Within r2SCAN+rVV10, GaZn2AgTe4 in #31 is found to have a ρ_calc of 5.84 g cm⁻³, an energy relative to the most stable decomposition products of 9 meV/atom and a cohesive energy of the solid of 2.86 eV atom⁻¹. B-Ta2O5 was studied in r²SCAN, where its ρ_calc equals 8.75 g cm⁻³, its energy relative to the most stable decomposition products equals -112 meV/atom and its cohesive energy of the solid equals 7.39 eV atom⁻¹. Measurements on Ta2O5 (phase not stated) find a density of 8.2 g/cm³ (printed as specific gravity) and a cohesive energy of 7.16 eV per atom (atomization enthalpy at 298 K, from measured heats, thermochemical cycle). Within r2SCAN+rVV10, Ti2ZrBa3O9 in #8 is found to have a ρ_calc of 6.18 g cm⁻³, an energy relative to the most stable decomposition products of 3 meV/atom and a cohesive energy of the solid of 6.75 eV atom⁻¹. Within r²SCAN, LaNi5Sb3 in Cmcm is found to have a ρ_calc of 8.39 g cm⁻³, an energy relative to the most stable decomposition products of 45 meV/atom, a cohesive energy of the solid of 4.29 eV atom⁻¹ and a density of states at the Fermi level of 0.64 per eV per atom. YAlGe in Cmcm was studied in r²SCAN, where its ρ_calc equals 5.15 g cm⁻³, its energy relative to the most stable decomposition products equals -28 meV/atom, its cohesive energy of the solid equals 4.59 eV atom⁻¹ and its density of states at the Fermi level equals 0.26 per eV per atom. KHgCl in Cmcm was studied in r²SCAN, where its ρ_calc equals 4.85 g cm⁻³, its energy relative to the most stable decomposition products equals 56 meV/atom, its cohesive energy of the solid equals 2.31 eV atom⁻¹ and its density of states at the Fermi level equals 0.07 per eV per atom. NbKTe2 in #194 was studied in PBEsol, where its ρ_calc equals 5.91 g cm⁻³. KSnF3 in Pnma was studied in r2SCAN+rVV10, where its ρ_calc equals 3.99 g cm⁻³, its energy relative to the most stable decomposition products equals 18 meV/atom and its cohesive energy of the solid equals 4.14 eV atom⁻¹. Se in #12 was studied in rev-vdW-DF2, where its ρ_calc equals 5.46 g cm⁻³ and its density of states at the Fermi level equals 0.015 per eV per atom. In experiments on Se (α, blue, hexagonal, P3121), the density is 4.79 g/cm³ (293 K). ZnNiLa in #189 was studied in r²SCAN, where its ρ_calc equals 7.38 g cm⁻³, its energy relative to the most stable decomposition products equals 7 meV/atom, its cohesive energy of the solid equals 3.70 eV atom⁻¹ and its density of states at the Fermi level equals 0.70 per eV per atom. PdAcGe in #187 was studied in r²SCAN, where its ρ_calc equals 9.01 g cm⁻³, its cohesive energy of the solid equals 4.80 eV atom⁻¹ and its density of states at the Fermi level equals 0.768 per eV per atom. Within r²SCAN, NaCaBi in Pnma is found to have a ρ_calc of 4.92 g cm⁻³, an energy relative to the most stable decomposition products of -29 meV/atom and a cohesive energy of the solid of 2.66 eV atom⁻¹. Within r²SCAN, Hg3AgPd2Ra3 in #189 is found to have a ρ_calc of 9.92 g cm⁻³, an energy relative to the most stable decomposition products of 55 meV/atom, a cohesive energy of the solid of 2.32 eV atom⁻¹ and a density of states at the Fermi level of 0.39 per eV per atom. BiMg7 in #187 was studied in r²SCAN, where its ρ_calc equals 3.37 g cm⁻³, its energy relative to the most stable decomposition products equals 67 meV/atom, its cohesive energy of the solid equals 1.82 eV atom⁻¹ and its density of states at the Fermi level equals 0.38 per eV per atom. AsPO4 in #8 was studied in r²SCAN, where its ρ_calc equals 3.60 g cm⁻³, its energy relative to the most stable decomposition products equals 22 meV/atom and its cohesive energy of the solid equals 4.79 eV atom⁻¹. CuHS in #13 was studied in r2SCAN+D4, where its ρ_calc equals 3.75 g cm⁻³ and its energy relative to the most stable decomposition products equals 90 meV/atom. Within r²SCAN, Sn4Sc in #63 is found to have a ρ_calc of 6.79 g cm⁻³, a cohesive energy of the solid of 3.63 eV atom⁻¹ and a density of states at the Fermi level of 0.542 per eV per atom. Within r2SCAN+rVV10, Y2Ti2Si2H in I4/mmm is found to have a ρ_calc of 4.47 g cm⁻³, an energy relative to the most stable decomposition products of 32 meV/atom, a cohesive energy of the solid of 5.13 eV atom⁻¹ and a density of states at the Fermi level of 0.68 per eV per atom. KReO4 in P21/m was studied in r²SCAN, where its ρ_calc equals 4.49 g cm⁻³ and its cohesive energy of the solid equals 5.31 eV atom⁻¹. Experimentally, KReO4 (tetragonal, I41/a) has a density of 4.68 g/cm³. Within r²SCAN, Tc2HfSb in #225 is found to have a ρ_calc of 12.28 g cm⁻³, a cohesive energy of the solid of 5.72 eV atom⁻¹ and a density of states at the Fermi level of 0.58 per eV per atom. AlCo2Si3 in #115 was studied in r²SCAN, where its ρ_calc equals 4.87 g cm⁻³, its energy relative to the most stable decomposition products equals 45 meV/atom, its cohesive energy of the solid equals 4.88 eV atom⁻¹ and its density of states at the Fermi level equals 0.46 per eV per atom. LaIO4 in #20 was studied in r2SCAN+rVV10, where its ρ_calc equals 5.77 g cm⁻³ and its cohesive energy of the solid equals 4.74 eV atom⁻¹. NbCuK2Se4 in #70 was studied in r2SCAN+rVV10, where its ρ_calc equals 4.02 g cm⁻³, its energy relative to the most stable decomposition products equals -5 meV/atom and its cohesive energy of the solid equals 4.03 eV atom⁻¹. PbSr3Se4 in #221 was studied in r2SCAN+rVV10, where its ρ_calc equals 5.43 g cm⁻³, its energy relative to the most stable decomposition products equals -1 meV/atom and its cohesive energy of the solid equals 4.43 eV atom⁻¹. KGaSnO4 in Pna21 was studied in r²SCAN, where its ρ_calc equals 4.14 g cm⁻³, its energy relative to the most stable decomposition products equals 127 meV/atom and its cohesive energy of the solid equals 4.46 eV atom⁻¹. Within r2SCAN+rVV10, BiMgO4B in #60 is found to have a ρ_calc of 5.82 g cm⁻³, an energy relative to the most stable decomposition products of 21 meV/atom and a cohesive energy of the solid of 5.47 eV atom⁻¹. Within r²SCAN, AlB2-type ThSi2 is found to have a ρ_calc of 7.81 g cm⁻³, a cohesive energy of the solid of 5.72 eV atom⁻¹ and a density of states at the Fermi level of 0.43 per eV per atom. Measurements on it find a density of 7.828 g/cm³ (hexagonal, X-ray). Within r²SCAN, CaNiSi in Pnma is found to have a ρ_calc of 4.14 g cm⁻³, an energy relative to the most stable decomposition products of 84 meV/atom, a cohesive energy of the solid of 4.31 eV atom⁻¹ and a density of states at the Fermi level of 0.58 per eV per atom. Hg2GeF6 in #2 was studied in r²SCAN, where its ρ_calc equals 6.50 g cm⁻³, its energy relative to the most stable decomposition products equals -28 meV/atom and its cohesive energy of the solid equals 3.22 eV atom⁻¹. Au3Pt2La in #191 was studied in r²SCAN, where its ρ_calc equals 15.51 g cm⁻³, its energy relative to the most stable decomposition products equals 72 meV/atom, its cohesive energy of the solid equals 4.89 eV atom⁻¹ and its density of states at the Fermi level equals 0.22 per eV per atom. Hf3GeO8 in #121 was studied in r²SCAN, where its ρ_calc equals 9.43 g cm⁻³, its energy relative to the most stable decomposition products equals 12 meV/atom and its cohesive energy of the solid equals 7.11 eV atom⁻¹. Na9Ga25N25 in P3m1 was studied in PBEsol, where its ρ_calc equals 4.67 g cm⁻³ and its density of states at the Fermi level equals 0.09 per eV per atom.